DFT results

r²SCAN run on Ru vacancy in a stack of amorphous SiO2 between Ru(0001) electrodes with 1.1 more O per nm², in the electrode's outer plane at interface 1, at a site bonded to 1 O + 9 Ru, 10.5×10¹³ per cm² (remark: one site in one model; only its sign was checked against measurements) finished: Δφbn (positive if EWF rises) = -0.04 eV
RPBE run on Al in Fm-3m, in shear on (111) along [1-10], other stresses relaxed (remark: the same calculation in r2SCAN missed its lab check; in r2SCAN an instability sets in before the peak) finished: τ_ideal (true shear stress, first peak) = 3.45 GPa
rev-vdW-DF2 run on CH3F adsorbed on Si-terminated NbSi2(10-12) finished: ΔZPVE on adsorption = 0.03 eV, adsorbate net charge from Bader charge analysis = -0.06 e, work function change upon adsorption at one adsorbate per 1.53 nm² = -0.43 eV, maximum harmonic vibrational wavenumber of the adsorbate = 3062 cm^-1
HSE06 on r2SCAN+rVV10 geometries run on free-standing wurtzite (P6_3mc) AlN(0001) slab with 2 cation layers, 2×2 cell, with 3 × (OH⁻ added on the positive face and H⁺ added on the negative face) per 33 Å² cell, faces named by its polarization as cut (remark: not checked against measurements; the film left that phase as it relaxed, and what it became depends on the search; the phase may yet survive in DFT) finished: surface excess energy per unit area relative to the parent crystal and gaseous H2O at 0 K, averaged over both sides = -0.142 J/m², formation energy from bulk wurtzite (P63mc) and free H2O molecules at 0 K = -74.0 meV per cation
r²SCAN run on w-Al0.75Sc0.25N with 6.25% Si and 2.08% compensating vacancies on the cation sublattice, (0001) film at +3% biaxial strain, one quasi-random Al32Sc12Si3N48 cell (remark: not checked against measurements) finished: longitudinal sound velocity v33^D = 8.71 km/s
PBEsol run on rock-salt TiN in Fm-3m, Re on Ti's site next to a vacancy of Ti, in the lowest form on its migration path (remark: a rival form or path lies close; not checked against measurements) finished: defect relaxation volume = -2.4 Å³
HISS + one-dimensional multiphonon theory with HSE06 coupling run on InGaZnO4 in P2/m, osmium dopant on a gallium site, with its cations ordered, net spin 2 μB at charge +3 and 1 μB at charge +2 (remark: the carrier changes its orbital on the way; from an extrapolated curve; other routes probably dominate; such values missed their lab check badly, and real capture can be far faster) finished: electron capture cross-section σn at room temperature via direct multiphonon emission, defect charge q = +3 before capture = 2e-21 cm²
transition-state theory on rev-vdW-DF2//r2SCAN+rVV10 run on pristine Cu(100), HfCl4 adsorbed on a full inhibitor layer of (dimethylamino)trimethylsilane (bound by SiMe3(NMe2) → SiC5H14N* + ½ H2; 2.0 per nm²), 1.01 nm² cell, gas at 10 Pa (remark: not checked against measurements; it binds more strongly between the inhibitors; rates may be too high at low temperature; with estimated vibrations) finished: log10 θ_mol,eq (fractional, non-reactive) at 250 °C = -5.6
a collision-limit estimate on r2SCAN-D4//PBE0-D3(BJ) run on gas-phase reaction CoCp(chd) → Co(chd) + Cp, chd: 1,3-cyclohexadiene (remark: not checked against measurements; a ground state's spin is unsure) finished: log₁₀ of the upper-bound high-pressure-limit rate coefficient in s⁻¹ at 200 °C = -27.5, log₁₀ of the upper-bound high-pressure-limit rate coefficient in s⁻¹ at 300 °C = -19.1, log₁₀ of the upper-bound high-pressure-limit rate coefficient in s⁻¹ at 400 °C = -13.1
HSE06 run on YAl3N4 in Cm, hafnium dopant on an yttrium site, an ordered alloy, with the pure elements as reservoirs (remark: a hybrid suits this metal reservoir poorly; not checked against measurements) finished: E_form (EF at midgap) = -1.51 eV, q minimizing the formation energy E_f(q) at EF = Eg/2 above the VBM = 1 e, formation energy (charge +1, Fermi level at VBM) = -3.38 eV
ωB97X-D3(BJ) run on gaseous GaH(OH2)⁺, doublet, cation of: aquahydridogallium finished: q_Hirshfeld(Ga) = 0.68 e, Hirshfeld charge on the terminal H atom bonded to the central Ga = -0.02 e, Hirshfeld charge on the aqua ligand = 0.34 e, Hirshfeld spin on Ga = 0.74, Hirshfeld spin on the terminal H bound directly to the central Ga = 0.22, Hirshfeld spin population on the aqua ligand = 0.05
ωB97M-V//ωB97X-D3(BJ) run on the gas-phase dissociative electron attachment e⁻ + MoSF4 → MoF4 + S⁻ (remark: not checked against measurements; unsure, as CCSD(T) disagrees) finished: thermodynamic threshold energy at 0 K = 1.30 eV
RPBE//r2SCAN+rVV10 run on alpha-cristobalite SiO2 (101) surface bearing 4.9 F per square nanometre, reaction Si* + F* + HCOOH(g) → Si(HCOO)* + HF(g) at a top Si atom (originally bonded to 3 O and 1 F), 1.63 nm² cell (remark: not checked against measurements) finished: reaction energy of ligand uptake = 0.70 eV
r2SCAN+rVV10 run on single Y atom on a freestanding h-BN sheet, one layer thick, with one N atom removed, where it lands from above finished: Bader charge of Y = 1.02 e, Hirshfeld magnetic moment of Y = 1.27 Bohr magnetons, total magnetisation = 2 Bohr magnetons, minimum Y–B distance = 2.43 angstrom, minimum Y–N distance = 2.57 angstrom
ωB97M-V//PBE0-D3(BJ) run on gas-phase reaction SiCl3(NC4H8) → SiCl3 + NC4H8, NC4H8: pyrrolidino (remark: not checked against measurements) finished: ΔH_diss(298 K) of the bond = 407.8 kJ/mol, ΔrG (298 K, 1 bar) = 354 kJ/mol, ΔrG (500 K, 1 bar) = 315 kJ/mol, ΔrG (700 K, 1 bar) = 275 kJ/mol
HSE06 run on A15 Mo3Sn in Pm-3n (remark: not checked against measurements) finished: ballistic-limit conductance per cross-sectional area, current crossing the (001) plane = 0.762 ×10¹⁵ S/m², ballistic-limit conductance per cross-sectional area, current crossing the (110) plane = 0.749 ×10¹⁵ S/m², ballistic-limit conductance per cross-sectional area, current crossing the (111) plane = 0.755 ×10¹⁵ S/m², average Sharvin conductance per unit area over all plane orientations = 0.756 ×10¹⁵ S/m²
DLPNO-CCSD(T)/CBS//B3LYP-D4 plus ωB97M-V/SMD solvation run on the aqueous reaction HF + SiH2(OH)(OSiH3) → SiH2F(OH) + SiH3(OH), undissociated molecules at 1 mol/L in pure water, no explicit solvent (remark: checked against only a few measurements; the continuum hydrates HF too weakly) finished: ΔG of reaction (25 °C) = -26.7 kJ/mol
HSE06 ΔSCF on r2SCAN geometries run on amorphous multicomponent oxide with In, Ga and Zn cations in a mole ratio of 5:1:6, In atom (neighbours O at 2.08, 2.13, 2.16 and 2.20 Å; H at 1.85 Å; nearest metal Zn at 2.81 Å; 1.85 Å from the defect) at interstitial H (charge -1; as H on metal; nearest metals In at 1.9 Å, Zn at 1.9 Å, Zn at 3.0 Å, In at 3.1 Å and In at 3.3 Å) (remark: not checked against measurements; a learned potential made the glass; usually not the lowest form at this charge; without the cell's charged background, about 0.2 eV higher per unit of positive charge) finished: XPS chemical shift ΔEb of the In 3d level relative to its mean in the defect-free film = -0.19 eV
harmonic transition-state theory on RPBE//rev-vdW-DF2 run on the reaction SiH2F2* → SiHF2* + H* on Si-terminated tetragonal MoSi2(112) (remark: the barrier may be too low, as DFT didn't follow the whole path) finished: log10 of the forward rate constant in s⁻¹ at 200 °C = 5.9, log10 of the forward rate constant in s⁻¹ at 300 °C = 6.8, log10 of the forward rate constant in s⁻¹ at 400 °C = 7.5, lg(k_rev/s⁻¹) at 300 °C, site-normalised, unit coverages = -1.4, log10 of the reactive sticking probability at 300 °C = -9.4
r2SCAN+rVV10 run on LiF(100) surface, reaction Li* + F* + 2 pyridine(g) → Li vacancy + LiF(py)2(g) (py = pyridine) at a top Li atom (originally bonded to 5 F), 1.18 nm² cell (remark: not checked against measurements) finished: net reaction energy per atom removed = 2.41 eV
r2SCAN+rVV10 run on W_2 cluster on the clean wurtzite ZnO(10-10) surface, lowest flat-lying form finished: shortest W-W distance in the cluster = 2.25 angstrom, shortest bond length to surface O = 1.95 angstrom, Q_Bader of the cluster = 0.89 e, net Hirshfeld spin moment of the cluster = 0.0 Bohr magnetons, metal–support adhesion energy of the whole cluster, with the free cluster held in its adsorbed shape (positive if bound) = 5.19 eV
HSE06 run on wurtzite AlN with Dy on 25% of the cation sites, stress-free, one quasi-random Al36Dy12N48 cell finished: longitudinal sound velocity v33^D = 7.56 km/s
r2SCAN+rVV10 run on a free-standing (011) film of 8 cation layers cut from monoclinic (P21/c) HfO2, with 3 × (O added as a peroxide) on each face per 37 Å² cell (remark: not checked against measurements) finished: mean bond length of peroxide O bound to 3 cations (at the face with the higher vacuum level) = 2.22 Å, mean Bader charge of peroxide O bound to 3 cations (at the face with the higher vacuum level) = -0.79 e
PBE0-D3(BJ) run on the gas-phase reaction Ga(OtBu)3 → Ga(OH)(OtBu)2 + Me2C=CH2 (remark: not checked against measurements) finished: ΔH(298 K) of reaction = 67.2 kJ/mol, ΔS(298 K, 1 bar) for the reaction = 201 J/(mol K)
r²SCAN run on SiC in P6_3mc, single Shockley stacking fault (1SSF) (4,2) on the (0001) plane, 6H polytype, Zhdanov numbers counted towards the Si face, with 2×10²⁰ free electrons per cm³ (remark: not checked against measurements) finished: fault energy per unit area = -9.5 mJ/m²
PBEsol ΔSCF on HSE06 geometries run on Si3N4 on the polar faces of Al0.25Ga0.75N, Al atom (bonded to 3 N at 1.92 to 1.93 Å; 0.0 Å from the defect's centre; 0.7 Å into the Al0.25Ga0.75N from the interface at the metal face (0001) of Al0.25Ga0.75N) at an Al dangling bond (backed by three N) (charge 0; spin moment 1 μB; 0.7 Å into the Al0.25Ga0.75N from the interface at the metal face (0001) of Al0.25Ga0.75N) in a stack (remark: atoms' shifts narrowly missed their lab check; one small model of the interface; the mean of any spin-split line; the frozen core made Al's shifts 12% off in test molecules) finished: ΔBE (Al 2p, same atom, with defect minus without) = 0.21 eV
binary-encounter-Bethe (BEB) theory on Hartree-Fock orbitals with an ωB97M-V threshold run on gaseous HfHCl3, name: trichlorohydridohafnium (remark: not checked against measurements; Hartree-Fock's electronic state may differ from DFT's) finished: electron-impact total ionization cross section (TICS) at 100 eV = 12.4 Å², electron-impact total ionization cross section (TICS) at 200 eV = 9.68 Å², electron-impact total ionization cross section (TICS) at 500 eV = 5.60 Å², electron-impact total ionization cross section (TICS) at 1000 eV = 3.37 Å²
detailed balance with unit sticking on r2SCAN+rVV10//rev-vdW-DF2 run on CO adsorbed on the Si-terminated NiSi2(111) surface (remark: the same calculation in rev-vdW-DF2 missed its lab check on binding energies) finished: base-10 logarithm of the desorption rate constant in s⁻¹ at 200 °C = 12.6, base-10 logarithm of the desorption rate constant in s⁻¹ at 300 °C = 13.0, base-10 logarithm of the desorption rate constant in s⁻¹ at 400 °C = 13.3
rev-vdW-DF2 run on the reaction C2H2* → 2 CH* on Rh(111) precovered with 4.0 N per nm², 1.01 nm² cell (remark: this method missed its lab check on clean surfaces' barriers; the saddle has no imaginary mode on a rigid slab; any barrier to entering the layer is left out; DFT didn't follow the whole path) finished: TS energy vs. gas-phase reactant = -1.92 eV
DD-PBE0 run on interstitial O in amorphous In-Ga-Zn oxide (In:Ga:Zn = 10:1:1), at a site where it rests at charge 0 as a peroxide ion, with O bonded to In at 2.13 Å, In at 2.20 Å, and O bonded to In at 2.14 Å, In at 2.29 Å, In at 2.47 Å, Fermi level at the conduction band minimum, against ½O2 (remark: a learned potential made the glass; not checked against measurements, and a related check on crystals missed; a single hole may be bound too weakly; one site in one model) finished: charged-state formation energy (q = -1) = 0.07 eV
DD-RSH-CAM run on anatase TiO2 in I41/amd, Pt on Ti's site (remark: not converged with the cell's size; spin-orbit coupling matters here, and is left out; less sure for a partly filled d or f shell; a charge may not be stable; the carriers may be the host's own) finished: (4+/3+) transition level above the valence band = 1.32 eV, (4+/3+) transition level below the conduction band = 3.34 eV
PBE0-D3(BJ)/SMD//B3LYP-D4 with no outer waters run on aqueous ligand substitution [Ge(OH)5]⁻ + C4H6O6 → [Ge(C4H4O6)(OH)3(H2O)]⁻ + H2O, ligand, in any protonation state: L-tartrate (remark: not checked against measurements, and ωB97M-V/SMD's mean absolute error on binding constants is 8.1 log units) finished: log Keq at 25 °C = 9.0